Simulation summary

N_O defect in amorphous InGaZnO4, original O-site coordination: Ga, Zn and In at 1.82, 2.01 and 2.11 Å, respectively | HSE06 (remark: a learned potential made the glass; not checked against measurements, and a related check on crystals missed; the RPA puts such levels lower in energy; one site in one model) | (1+/1-) charge transition level below the CBM: 0.96 eV